Computed values

- Mg<sub>2</sub>ScAu<sub>4</sub>Al (R-3m, rhombohedral), neutral Sc monovacancy (V<sub>Sc</sub>), calculated in a cell of 32 atoms: DFT-r2SCAN near-Fermi-level density of states (DOS, window half-width ≈ 0.4 eV) 0.363 states/eV per atom
- Y<sub>3</sub>FeAl<sub>3</sub>Sn<sub>2</sub>(10-10) surface (P-62m, hexagonal), film thickness 6.2 Å: DFT-HSE06 vacuum work function 3.7 eV
- BaWN3 (P1), C substituting for N (site 5 of 6), 1 in 18: DFT-r2SCAN net spin magnetic moment per cell 1 Bohr magnetons, largest on-site spin moment 0.166 Bohr magnetons
- WTi<sub>2</sub>VC<sub>4</sub> (R-3m, rhombohedral), Fe at the W position (Fe<sub>W</sub>), substituted fraction x = 1/4: r2SCAN+rVV10 ΔE<sub>sub</sub> 1.7 eV